Computed values

Crystal, Symmetry, System, Functional, Remark, E_vac − EF [eV]
Sc₂SbS, "R3m, rhombohedral", "(11-20)-oriented surface, film thickness 5.6 Å", HSEsol, -, 3.82
orthorhombic Pt₃Si, -, "(001)-oriented surface, film thickness 8.3 Å", r²SCAN, -, 5.08
ZrAu₂Ga, "Fm-3m, cubic", "(110)-oriented surface, film thickness 7.0 Å", TASK, -, 3.99
V4AuAlC2, P-6m2, "(11-20) surface, 7.2 Å film", GGA-PBEsol, -, 4.03
ScHf₄Zn₅, "P4/mmm, tetragonal", "(110)-oriented surface, film thickness 4.6 Å", r²SCAN, -, 4.07
VMo, "Fd-3m, cubic", "(110)-oriented surface, film thickness 17.2 Å", v2-sregTM, -, 4.79
TaNb3Mo, P-1, "(010) surface, 10.3 Å film", r²SCAN+SOC, -, 3.69
Nb₃CrAl₂C₂, "P3m1, trigonal", "(11-20)-oriented surface, film thickness 4.6 Å", HSE, -, 3.76
AgCu₂AuSn₂, "Cmcm, orthorhombic", "(010)-oriented surface, film thickness 12.6 Å", r²SCAN+SOC, doubtful, 4.42
Pd₄Ag, "Immm, orthorhombic", "(110)-oriented surface, film thickness 9.0 Å", rev-vdW-DF2, -, 5.43
Fe₂Co₃Ge, "P-3m1, trigonal", "(10-10)-oriented surface, film thickness 3.4 Å", HSE, doubtful, 3.86
Ag₂GaAl₄, "R-3m, rhombohedral", "(11-20)-oriented surface, film thickness 6.0 Å", DFT-LDA, -, 4.46
ScMnGe, "I4/mmm, tetragonal", "(001)-oriented surface, film thickness 13.4 Å", PBEsol+SOC, -, 3.38
SrRhZn, "P4/nmm, tetragonal", "(100)-oriented surface, film thickness 4.5 Å", AM05, -, 2.07
VNiSi, "Pnma, orthorhombic", "(010)-oriented surface, film thickness 7.0 Å", GGA-PBEsol, -, 4.69
Ni5SnSe2, I4/mmm, "sheet, 2 layers", TM, -, 4.75